[HSE06-D3(BJ)//r2SCAN+rVV10] 2×1-reconstructed Si(100) with both atoms of each dimer terminated by one Cl apiece, reaction HfCl4 → HfCl4 (which only trades Cl with the surface, and is left with no bond to it), 1.18 nm² cell (remark: not checked against measurements; a product has no bond to the surface, and might desorb): reaction energy to the adsorbed products, relative to the separated reactants = -0.42 eV
[PBEsol ΔSCF on r2SCAN+rVV10 geometries] clean (110) surface of InP, surface P atom (bonded to 3 In, and to Si of the adsorbate; 0.3 Å below the adsorbate-free surface's top heavy atom) beside the adsorbed product of the step SiMe3(NMe2) → SiMe3* + NMe2*, coverage 0.68 per nm² (remark: its lab check passed, but had no case like this; the product may have lower forms): P 2p3/2 binding energy (referenced to the vacuum level of the adsorbate-free surface, calibrated to one measured line) = 133.72 eV, ΔEB(P 2p3/2) relative to the substrate line = 0.21 eV
[PBE0-D3(BJ)//ωB97X-D3(BJ)] ionizing electron–SiH3OO collision in the gas phase that yields the O2 cation, a neutral SiH3 fragment and 2 free electrons, parent molecule: silylperoxyl radical (remark: not checked against measurements): thermodynamic threshold (T = 0 K) = 14.25 eV
[RPBE//rev-vdW-DF2] decomposition of adsorbed Ru(cyclo[CCHCHCHCHCH])(1,3-cyclohexadiene) to adsorbed Ru(1,3-cyclohexadiene) and adsorbed cyclo[CCHCHCHCHCH] on the (10-11) surface of ruthenium, chd: 1,3-cyclohexadiene (remark: this method puts whole depositions too far uphill): energy change of the surface reaction, each species adsorbed on its own = -0.03 eV
[LAK on r2SCAN geometries] a-InGaZnO (In:Ga:Zn = 10:1:1), H atom (of a hydroxyl; nearest O at 0.982 and 1.83 Å; its O has In at 2.18 Å (which has 5 O), In at 2.19 Å (5 O)) at interstitial H (charge +1; as a hydroxyl; nearest metals In at 2.6 Å, In at 2.6 Å, In at 3.0 Å, In at 3.1 Å and In at 3.2 Å) (remark: such values missed their lab check, which had only other elements; a learned potential made the glass; includes a lasting rearrangement of the glass): ²H quadrupole coupling constant C_Q = 0.240 MHz, electric field gradient asymmetry parameter = 0.08
[RPBE] atomic F adsorbed on bare RuAl(110), coverage 1.00 per nm² (remark: the same calculation in r2SCAN+rVV10 missed its lab check): E_slab+ads − E_slab − E_ads,free = -4.26 eV, adsorption energy per half F2 molecule consumed, free F2 as reference = -3.27 eV
[r²SCAN] a-InGaZnO (In:Ga:Zn = 4:2:3), O atom (bonded to 2 In and 1 Zn; 2.38 Å from the defect) at an O vacancy holding one H (charge -1; as H on metal; the missing O was bonded to 3 In and 1 Zn; nearest metals In at 1.9 Å, In at 2.2 Å, In at 2.2 Å, In at 2.4 Å and Zn at 2.9 Å) (remark: not checked against measurements; a learned potential made the glass; it may ionize in a larger cell; metals trap two of the electrons, and in HSE06 such forms are almost never as stable as charge +1; without the cell's charged background, about 0.2 eV higher per unit of positive charge; with the core hole its sign may differ): initial-state O 1s binding energy relative to the average for oxygen in the defect-free film = -0.14 eV, initial-state O 1s core-level shift (CLS) from the same atom's binding energy in the pristine structure = 0.41 eV
[rev-vdW-DF2//r2SCAN+rVV10] clean (110) facet of W, reaction [S]* + Mo(NtBu)2(NMe2)2 → NMe2* + [S]Mo(NtBu)2(NMe2)* (Mo(NtBu)2(NMe2)2 = bis(tert-butylimido)bis(dimethylamido)molybdenum) at a full inhibitor layer of butanethiol (bound by BuSH → C4H9* + S* + ½ H2; 2.7 per nm²), 1.48 nm² cell (remark: not checked against measurements; an unconfirmed saddle): ETS relative to the separated reactants = 1.07 eV, reaction barrier from the adsorbed state = 1.80 eV
[RPBE at r2SCAN's lattice] quartz (silicon dioxide) (P3221, #154), N_O–Li_i complex, charge +1, C1 symmetry, local vibrational mode: the only one, in a phonon gap (remark: its lab check passed, but had no case like this): harmonic wavenumber = 964 cm-1
[PBEsol ΔSCF on r2SCAN+rVV10 geometries] (0001) face of SiC (4H polytype) in which every outermost silicon atom carries one hydrogen atom, N atom (in N2, which has no bond to the surface; bonded to N; accepting an H bond from O; one of 2 alike) of reacted N2O (split into N2 (with no bond to the surface) and OH (with H from the slab, on Si)), coverage 1.02 per nm² (remark: other products may be lower; less sure, as electrons probably drifted into a level that the hole pulls down; a charge-transfer final state, so the main line may lie higher): N 1s binding energy (referenced to the vacuum level of the adsorbate-free surface, calibrated to one measured line) = 407.28 eV
[PBEsol] H on O's site in a stack of amorphous HfO2 and amorphous SiO2 between TiN(001) electrodes with 1.7 more O per nm², 2.1 Å from the electrode's outer plane at interface 1 (with the amorphous HfO2), at a site bonded to 2 Hf + 1 Ti, 8.6×10¹³ per cm² (remark: one site in one model): number of electrons donated to the metal gate by the defect, Bader partitioning = 0.44, Bader partial charge of H = -0.61 e
[r²SCAN] elemental silver (Ag) (Fm-3m, #225), F_i, most stable site, F next to 6 Ag, F taken from F2 gas (remark: not checked against measurements): heat of solution without zero-point correction = -1.26 eV, E_sol (with ZPE) = -1.24 eV
[DD-RSH-CAM] ferroelectric LN (R3c, #161), In_Li: nearest-neighbour In–O distance, charge state +2 = 2.09 Å, Δr(In) from the lattice site, q = +2 = 0.06 Å, nearest-neighbour In–O distance, charge state +1 = 2.08 Å, Δr(In) from the lattice site, q = +1 = 0.03 Å
[HSE06] cubic scandia, F_O, in its lowest form at each charge (remark: not checked against measurements): lowest principal elastic dipole moment at charge -1 and EF = Ev (positive sign: defect expands the lattice) = 5.8 eV, middle eigenvalue of the elastic dipole tensor, charge state -1, EF at the valence band maximum (positive for lattice expansion) = 8.6 eV, maximum eigenvalue of the elastic dipole tensor Pij for q = -1 and EF = E_VBM (positive = expansive) = 10.3 eV
[r2SCAN+rVV10] free-standing (100) slab of monoclinic (P21/c) ZrO2 with 6 cation layers, with 1 × (3 O replaced by 2 N) on each face per 28 Å² cell (remark: not checked against measurements): percent change in the distance between cation planes 1 and 2 with respect to the bulk (counting inward from each surface and averaging the two) = -8.3 %, percent change in the distance between cation planes 2 and 3 with respect to the bulk (counting inward from each surface and averaging the two) = 0.2 %, percent change in the distance between cation planes 3 and 4 with respect to the bulk (counting inward from each surface and averaging the two) = -0.3 %
[r2SCAN+rVV10] a-HfO2 slab with 6.7 surface OH per nm², H2O adsorbed on a full inhibitor layer of chlorotrimethylsilane (bound by SiMe3Cl + H* → SiC3H9* + HCl; 2.5 per nm²), 1.19 nm² cell (remark: one patch of a glass that a learned potential made): change in surface dipole moment per simulation cell upon adsorption (positive when its positive end faces outward) = -0.01 e Å, ΔE_ZPE of adsorption = 0.11 eV, harmonic adsorption entropy at 250 °C and 1 bar = -153 J/(mol K)
[r2SCAN on r2SCAN+rVV10 geometries] uncovered (111) face of copper, Cl atom (in Cl2HSi; bonded to Si; one of 2 alike) of reacted SiHCl3 (split into Cl2HSi (on Cu) and Cl (on Cu)), coverage 1.14 per nm² (remark: other products may be lower): atoms-in-molecules (AIM) charge on Cl in the ground state = -0.74 e, QTAIM charge of Cl in the presence of the core hole, including the hole's charge = -0.06 e, Bader electrons gained by the adsorbate upon core-hole creation (overestimates the charge transfer) = 0.68, max–min spread in initial-state Cl 2p3/2 chemical shifts among like atoms = 0.12 eV
[r²SCAN] zinc blende SiGe, Br interstitial migration, an ordered alloy, path: the lowest for long-range travel, charge -1 (remark: not checked against measurements): migration energy barrier = 1.35 eV
[B2GP-PLYP-D3(BJ)//ωB97X-D3(BJ)] the gas-phase dissociative electron attachment e⁻ + GeH3(NHtBu) → GeH3 + NHtBu⁻ (remark: not checked against measurements): thermodynamic threshold (T = 0 K) = 2.62 eV
[r2SCAN+rVV10 with HSE06 band edges] 2H-tungsten diselenide (P63/mmc, #194), Sn_Se: lowest stable charge state = -2 e
[RPBE//rev-vdW-DF2] TiP-type zirconium monophosphide (remark: not checked against measurements): ΔfH at T = 298 K, harmonic, referenced to Zr(s) + black P = -1.405 eV atom⁻¹
[HSE06] wurtzite-type GaN with magnesium substituted on 33.3% and niobium on 16.7% of the cation sites, stress-free, one quasi-random Ga24Mg16Nb8N48 cell (remark: not checked against measurements): a-axis lattice parameter = 3.305 Å, c = 5.202 Å
[r2SCAN+rVV10//rev-vdW-DF2] acac* → CH3CCHC(CH3)O* + O* reaction on aluminum/nickel-terminated NiAl(110), acac: acetylacetonate (remark: the same calculation in rev-vdW-DF2 missed its lab check): energy barrier for the surface reaction from the adsorbed initial state = 0.52 eV
[LAK + Boltzmann transport] C54 TiSi2(001) under a thin melt-quenched Ru layer, layer of 30 atoms per nm², mean of 2 samples, 157 Å² surface cell, with a the shortest axis and c the longest (remark: the same calculation in r2SCAN missed its lab check on pure metals; a learned potential made the layer; the bare face reconstructs in this cell; so thin a layer can crystallize, which makes the result depend on the cell): degree of diffuse electron scattering, 1 - p (0 when purely specular) = 0.620, thickness-normalized surface resistivity contribution, Δρ·t per surface, thick film, current-direction average = 10.15 μΩ cm nm, Δρ·d per surface, thick-film limit, I ∥ [100] = 10.85 μΩ cm nm, Δρ·d per surface, thick-film limit, I ∥ [010] = 9.45 μΩ cm nm
[RPBE ΔSCF on r2SCAN+rVV10 geometries] clean C54 TiSi2(001) surface, surface Ti atom (bonded to 7 Si, and to Cl of the adsorbate; level with the adsorbate-free surface's top heavy atom) beside adsorbed atomic Cl, coverage 0.64 per nm² (remark: its lab check passed, but had no case like this; the thin slab distorts; the surface is metastable, as it has a lower form; includes a rearrangement of the slab; its calibration, in a metal, may not carry over; a bond of the surface opens): Ti 2p3/2 XPS peak position on a Fermi-referenced binding-energy scale calibrated with one measured line = 453.95 eV
[r2SCAN+rVV10 with HSE06 band edges] h-boron nitride, Ti_i, in the growth that favours it most, with chemical potentials relative to the elements of -1.98 eV for Ti (remark: a lower state may be missing; an unsure finite-size correction; not checked against measurements): formation energy in the +3 charge state with the Fermi level at the valence band maximum = 0.59 eV, formation energy in the +2 charge state with the Fermi level at the valence band maximum = 0.18 eV
[PBEsol + Landauer transport] N segregated at the fcc Rh Σ5 (210)[001] symmetric tilt GB, interstitial, 6.19 solute atoms per nm² (remark: the same calculation in r2SCAN missed its lab check on pure metals' clean boundaries): excess specific resistance relative to the clean boundary = 0.319 fΩ m², specific resistance = 0.637 fΩ m², mean reflection coefficient for electrons = 59.9 %, Landauer G/A = 0.9403 ×10¹⁵ S/m²
[LAK on r2SCAN geometries] amorphous InGaZnO4, Zn atom (bonded to 5 O; 3.90 Å from the defect) at an O vacancy (charge 0; the missing O was bonded to 1 In, 1 Ga and 1 Zn; nearest metals Zn at 1.6 Å, Ga at 1.9 Å, In at 1.9 Å, Ga at 2.6 Å and Ga at 3.0 Å) (remark: such values missed their lab check; a learned potential made the glass): zinc-67 quadrupolar coupling C_Q = -33.1 MHz
[ωB97M-V//ωB97X-D3(BJ)] dissociation of gas-phase GeHBr⁺ into GeH⁺ and Br (remark: not checked against measurements): D(0 K) = 1.86 eV
[HSE06] alpha-Al2O3 (R-3c), interstitial O next to interstitial O, charge -1, spin 1/2, about C1 symmetry, nucleus: O with 3 Al at 1.80 to 1.86 Å, 2.19 Å from the atom with the most spin (remark: this charge is never the stable one): atomic p spin population ρp (PAW sphere) = 0.045 electrons
[scalar-relativistic r2SCAN] isolated neutral B–Ti atom pair, lowest electronic state found, relative to the separate atoms (remark: not checked against measurements): interatomic potential energy U(r) at r = 0.1 Å = 8161.3 eV, interatomic potential energy U(r) at r = 0.125 Å = 5739.2 eV, interatomic potential energy U(r) at r = 0.15 Å = 4243.7 eV, interatomic potential energy U(r) at r = 0.2 Å = 2522.8 eV, interatomic potential energy U(r) at r = 0.25 Å = 1592.9 eV, interatomic potential energy U(r) at r = 0.3 Å = 1051.6 eV
[r2SCAN+rVV10] antipolar HfO2 (orthorhombic, Pbca, No. 61) with site occupancies of 12.5% Y (cation) and 6.25% F (anion), stress-free, one quasi-random Hf28Y4O60F4 cell (remark: not checked against measurements): shortest axis of the pseudocubic unit cell = 5.046 Å, intermediate pseudocubic lattice parameter = 5.105 Å, pseudocubic long-axis length = 5.248 Å